Calculated properties

ordered Hg0.8Cd0.2Se0.8Te0.2 (Imm2, #44), on the lattice of Hg4ZnSe4Te
functional: MACE-MPA-0 (machine-learned potential)
wavenumber of the lowest-lying optical phonon at the Brillouin zone centre (negative if imaginary): 11.44 1/cm

ordered Ge0.25Si0.75 (P2/m, #10), -1% biaxial strain in the (010) plane
functional: r2SCAN
wavenumber of the lowest-lying optical phonon at the Brillouin zone centre (negative if imaginary): 81.84 1/cm

Li2 S2 Sc1 Se2 Tl1 (P1, #1), -1.5% uniaxial strain along [010]
functional: PBEsol
wavenumber of the lowest-lying optical phonon at the Brillouin zone centre (negative if imaginary): 56.03 1/cm

rock salt hafnium monocarbide (Fm-3m, #225), +1.5% uniaxial strain along [110], other dimensions held
functional: PBEsol
wavenumber of the lowest-lying optical phonon at the Brillouin zone centre (negative if imaginary): 425.6 1/cm
λe-ph: 0.190
electronic mean free path ℓ at room temperature: 21.43 nm

Al1 Li2 O4 Rh1 (P2/m, #10)
functional: LDA
wavenumber of the lowest-lying optical phonon at the Brillouin zone centre (negative if imaginary): 203.3 1/cm

Ba1 Ga1 Zn1 (P63/mmc, #194), on the lattice of SrZnGa
functional: PET-OMat-S (machine-learned potential)
wavenumber of the lowest-lying optical phonon at the Brillouin zone centre (negative if imaginary): 70.88 1/cm

Heusler MnCo2Si (Fm-3m), +1% biaxial strain in the (001) plane
functional: PBEsol
wavenumber of the lowest-lying optical phonon at the Brillouin zone centre (negative if imaginary): 254.8 1/cm

RbCl2F (P4/mmm)
functional: vdW-DF-C09
wavenumber of the lowest-lying optical phonon at the Brillouin zone centre (negative if imaginary): 54.85 1/cm